[HSE06-D3(BJ)//r²SCAN+rVV10] Si(110), with one H on each top Si atom, etch step (*Si)(*SiH)2SiH + HF(g) + H2O(g) → (*SiH)2SiHF + *SiH + H2O(g) (HF breaking the Si-Si back bond, with H2O as the proton's relay), 1.25 nm² cell (remark: r2SCAN+rVV10 missed its lab check on barriers; a higher saddle may lie on the way; the saddle covers only part of the step): activation barrier (from the adsorbed state) = 1.82 eV, transition-state energy (relative to the separated reactants) = 1.17 eV, reverse barrier (from the adsorbed products) = 1.80 eV
[r²SCAN+rVV10] hydrogen-passivated Si0.5Ge0.5(100)-2×1 surface with a single H bonded to every dimer atom, etch step (*Si)2Ge(OH)2 + H2O(g) + H2O(g) → (*Si)Ge(OH)3 + *SiH + H2O(g) (H2O breaking the Ge-Si back bond, with a second H2O as the proton's relay; once the site has reacted with 1 H2O), fourfold-coordinated Ge, initially 1.79/1.81 Å from its O neighbors and 2.40/2.41 Å from its Si neighbors, 2.40 Å bond dissociates, 1.22 nm² simulation cell (remark: this method missed its lab check on barriers; one random arrangement of the alloy): activation barrier (from the adsorbed state) = 2.25 eV, transition-state energy (relative to the separated reactants) = 1.13 eV, reverse barrier (from the adsorbed products) = 1.61 eV
[rev-vdW-DF2//r²SCAN+rVV10] amorphous Si3N4 with 4.3 NH2 and 4.3 NH per nm², reaction N-H* + Mo(NtBu)2(NMe2)2 → N-Mo(NtBu)2(NMe2)* + HNMe2 (Mo(NtBu)2(NMe2)2 = bis(tert-butylimido)bis(dimethylamido)molybdenum) at a full inhibitor layer of acetic acid (bound by AcOH + NH2* → C2H3O2* + NH3; 4.3 per nm²), 1.16 nm² cell (remark: not checked against measurements; an unconfirmed saddle; crowded by its periodic images; its edge-sharing tetrahedra may be unusually reactive; one patch of a glass that a learned potential made; the slab has a lower form): activation barrier (from the adsorbed state) = 2.35 eV
[rev-vdW-DF2//r²SCAN+rVV10] α-cristobalite SiO2(101) with 4.9 Si-H per nm², reaction Si-H* + MoCl5 → Si-MoCl4* + HCl, 1.63 nm² cell (remark: r2SCAN+rVV10 missed its lab check on barriers): activation barrier (from the adsorbed state) = 1.31 eV, transition-state energy (relative to the separated reactants) = 0.91 eV